According to r2SCAN, substitutional Ta on the vanadium site (site 2 of 4) in ZrNb3V8 (space group No. 156) (substitution level 1/24) has a density of states within about 0.4 eV of the Fermi level of 1.143 states/eV per atom. At the PBEsol level, the (001) surface of ScGe2 (space group Cmcm) (3.8 Å film) shows a work function of 3.84 eV. According to RPA@r²SCAN, BaSbAsP (space group No. 5) has an energy of mixing from BaSbAs2 and BaSbP2 in the C2/m structure of 8.201 meV/atom. At the AM05 level, CdZn3S2Te2 (space group Pm) shows a theoretical widest gap near the Fermi level of 0.436 eV and a theoretical gap between filled and empty levels of 0.436 eV. At the PBEsol level, a (10-10) slab of BaPdIn (space group No. 189) (slab thickness = 13.4 Å) shows a work function of 2.21 eV. At the r2SCAN level, a neutral Al self-interstitial in Al6PAs5 (space group No. 115) (supercell size: 48 atoms) shows a theoretical widest gap near the Fermi level of 0.904 eV and a theoretical gap between filled and empty levels of 0.000 eV. At the r2SCAN level, substitutional Mg on the Al site in CaF2-type platinum dialuminide (substitution level 1/16) shows a density of states within about 0.4 eV of the Fermi level of 0.369 states/eV per atom. According to TM, Zr3Fe (space group No. 123) (remark: doubtful: it includes the strain energy of another functional's geometry) has an energy of formation of -0.05 eV per atom. According to HSE06, a neutral vacancy on the Ba sublattice in BaRh2Zn2 (space group No. 139) (supercell size: 25 atoms) has a density of states within about 0.4 eV of the Fermi level of 0.333 states/eV per atom. At the OFR2 level, the neutral Cu interstitial in BeHgZn2Te4 (space group No. 82) (32 atoms per supercell, pure elements as reference) (remark: doubtful: it includes the strain energy of another functional's geometry) shows a defect formation energy of 1.93 eV. At the r²SCAN+rVV10 level, PtAgCu2 (space group No. 123) shows a density of states within about 0.4 eV of the Fermi level of 0.371 states/eV per atom. At the r²SCAN+SOC level, a (100) slab of ScPt2Si2 (space group No. 129) (slab thickness = 7.7 Å) shows a theoretical band gap of 0.00 eV.